With r²SCAN, we obtain for the yttrium platinum silicide Y₂PtSi₃ in Fmmm, orthorhombic an ε_2^inter(3 eV) of 16 and an ε_2^inter(5 eV) of 8.0.
With r²SCAN, we obtain for Cs2Au2Cd3 in C2/m an ε_2^inter(3 eV) of 3.2 and an ε_2^inter(5 eV) of 3.0.
Calculations on ZrTi₄Zn intermetallic in P4/mmm, tetragonal with r²SCAN yield an ε_2^inter(0.5 eV) of 85, an ε_2^inter(0.75 eV) of 41, an ε_2^inter(1 eV) of 35, an ε_2^inter(1.25 eV) of 36, an ε_2^inter(1.5 eV) of 34 and an ε_2^inter(2 eV) of 21.
Calculations on V₆Mo₅Sn intermetallic in Immm, orthorhombic with r²SCAN yield an ε_2^inter(3 eV) of 24 and an ε_2^inter(5 eV) of 13.
With r²SCAN, we obtain for ScHfInAl intermetallic in P4mm, tetragonal an ε_2^inter(0.5 eV) of 48, an ε_2^inter(0.75 eV) of 38, an ε_2^inter(1 eV) of 26, an ε_2^inter(1.25 eV) of 24, an ε_2^inter(1.5 eV) of 21 and an ε_2^inter(2 eV) of 15.
Calculations on SrRh₆SiSb₃ in P6̄m2, hexagonal with r²SCAN yield an ε_2^inter(3 eV) of 14 and an ε_2^inter(5 eV) of 6.9.
Calculations on MgMo₄Ir₅ intermetallic in P4/mmm, tetragonal with r²SCAN yield an ε_2^inter(0.5 eV) of 50, an ε_2^inter(0.75 eV) of 41, an ε_2^inter(1 eV) of 43, an ε_2^inter(1.25 eV) of 40, an ε_2^inter(1.5 eV) of 41 and an ε_2^inter(2 eV) of 34.
Calculations on TiNi4Ge in C2/m with r²SCAN yield an ε_2^inter(3 eV) of 21 and an ε_2^inter(5 eV) of 9.8.
Calculations on the cobalt tin antimonide CoSnSb in F4̄3m, cubic with r²SCAN yield an ε_2^inter(3 eV) of 14 and an ε_2^inter(5 eV) of 7.8.
With r²SCAN, we obtain for the potassium osmium phosphide K₃Os₂P₃ in P2₁/m, monoclinic an ε_2^inter(0.5 eV) of 8.8, an ε_2^inter(0.75 eV) of 7.5, an ε_2^inter(1 eV) of 11, an ε_2^inter(1.25 eV) of 6.3, an ε_2^inter(1.5 eV) of 11 and an ε_2^inter(2 eV) of 4.7.
With r²SCAN, we obtain for ScHf₂Ir₄Zn intermetallic in R3̄m, rhombohedral an ε_2^inter(3 eV) of 12 and an ε_2^inter(5 eV) of 17.
Calculations on TaRu₂ intermetallic in Pnma, orthorhombic with r²SCAN yield an ε_2^inter(0.5 eV) of 84, an ε_2^inter(0.75 eV) of 53, an ε_2^inter(1 eV) of 42, an ε_2^inter(1.25 eV) of 38, an ε_2^inter(1.5 eV) of 32 and an ε_2^inter(2 eV) of 33.
With r²SCAN, we obtain for ZrAuAl intermetallic in P6₃mc, hexagonal an ε_2^inter(0.5 eV) of 1.8, an ε_2^inter(0.75 eV) of 26, an ε_2^inter(1 eV) of 30, an ε_2^inter(1.25 eV) of 17, an ε_2^inter(1.5 eV) of 25 and an ε_2^inter(2 eV) of 24.
Calculations on Zr6PdZn in I4/mmm with r²SCAN yield an ε_2^inter(0.5 eV) of 103, an ε_2^inter(0.75 eV) of 58, an ε_2^inter(1 eV) of 58, an ε_2^inter(1.25 eV) of 43, an ε_2^inter(1.5 eV) of 36 and an ε_2^inter(2 eV) of 23.
With r²SCAN, we obtain for ordered Mg₀.₅Zn₀.₅Au in I4̄m2, tetragonal an ε_2^inter(3 eV) of 9.8 and an ε_2^inter(5 eV) of 3.7.
With r²SCAN, we obtain for Y₂PdAl₃ intermetallic in P6₃/mmc, hexagonal an ε_2^inter(3 eV) of 11 and an ε_2^inter(5 eV) of 9.5.